| Compound | Space group | System | Functional | Remark | Result |
|---|---|---|---|---|---|
| GaP | F-43m | silicon on the phosphorus sublattice at the Ga-core 90° Shockley partial dislocation, Burgers vector 1/6⟨112⟩, line along ⟨110⟩, glide plane (111), core structure: glide set, with the double-period reconstruction, one defect per 15.4 Å of line | r2SCAN | - | nearest-neighbor distance of Si in bulk, q = -1 2.35 angstrom; q_Löwdin(Si), bulk, defect charge -1 -0.08 e |
| Ge(GeH$_3$)(OH)$_2$-GeH$_3$ + HF reaction in water (Ge-Ge cleavage, Ge cluster model) | - | 4 further explicit waters, etchant at 1 mol/L, associative path | PBE0-D3(BJ)/SMD//B3LYP-D4 | this method missed its lab check; ωB97M-V's barriers for Ge and SiGe are far above those from measured etch rates | ΔG‡ at 25 °C (maximum rise in G from the reactants or any prior minimum) 129.4 kJ/mol; decadic logarithm of the Eyring–Polanyi rate per bond in s⁻¹ at 25 °C with etchant at 1 mol dm⁻³ -9.9 |
| bulk Ga2O3 | C2/m | etch reaction 1/2 Ga2O3(s) + 3 HCl(g) + 2 N2H4(g) → GaCl3(N2H4)2(g) + 1.5 H2O(g) | ωB97M-V//r2SCAN+rVV10 | only r2SCAN+rVV10 has a lab check's verdict | overall reaction energy per atom removed -2.31 eV |
| hydroxylated α-Al2O3(0001), with 15.3 bridging OH per nm² | - | ordered monolayer of the aminosilane C10H12F5NSi (O-H* + R-SiMe2(NMe2) → O-SiMe2R* + HNMe2, R = pentafluorophenyl), 2.56 molecules per nm², 2 per cell | rev-vdW-DF2 | this kind of calculation missed its lab check | monolayer thickness (top atom of the uncoated surface to top atom of the molecules, excluding H) 6.6 angstrom |
| single Hf atom adsorbed on Pt(111) | - | - | RPBE | the same calculation in r2SCAN+rVV10 missed its lab check on barriers | lowest hopping diffusion barrier 0.177 eV |
| β-Si$_3$N$_4$ (10-10) slab, initially bare and then modified by exchanging 2 N for 3 O (0.8 per nm²) | - | recoil ejection of SiO from the surface, kick along the outward normal to the group SiO as a whole with ligands that it shared with its neighbours, which has 3 Si-N and 1 O-Si bonds to the surface and whose Si lies 1.21 Å below the highest atom, 1.32 nm² cell at 0 K | RPBE on r2SCAN geometries | not checked against measurements | neutral SiO removal energy at frozen geometry 10.15 eV |
| a-InGaZnO (In:Ga:Zn = 1:2:1) | - | O atom (neighbours Ga at 1.91 Å (which has 5 O), Ga at 2.14 Å (3 O), In at 2.16 Å (5 O), In at 2.26 Å (5 O); 3.78 Å from the defect) at an O vacancy holding one H (charge 0; as H on metal; the missing O was bonded to 2 Ga and 1 Zn; nearest metals Ga at 1.7 Å, Ga at 1.9 Å, Zn at 2.6 Å, Ga at 3.0 Å and Ga at 3.2 Å) | HSE06 on r2SCAN geometries | not checked against measurements; a learned potential made the glass; it may ionize in a larger cell; this form is never the stable one in HSE06 | one-third of the trace of the ¹⁷O hyperfine tensor -76.0 MHz; smallest-magnitude ¹⁷O A-tensor principal component -67.6 MHz; ¹⁷O hyperfine principal value (intermediate in magnitude) -67.9 MHz; largest-magnitude principal value of the ¹⁷O hyperfine tensor -92.5 MHz |
| abstraction SiH(CH$_3$)$_3$(g) + Cl(g) → Si(CH$_3$)$_3$(g) + HCl(g) | - | - | PBE0-D3(BJ)//ωB97X-D3(BJ) | - | reaction enthalpy ΔH$_r$ (298 K) -48.0 kJ/mol |